{"compound": "monoclinic GeBr2F2", "space_group": "C2/c, monoclinic", "method": "CCSD(T) on pairs of molecules (with Hartree-Fock, MP2 and D4 for the rest)", "lattice energy by CCSD(T) [kJ/mol]": 49.5}
{"compound": "tetragonal carbon dioxide", "space_group": "P4_2/mnm, tetragonal", "method": "CCSD(T) on pairs of molecules (with Hartree-Fock, MP2 and D4 for the rest)", "lattice energy by CCSD(T) [kJ/mol]": 26.9}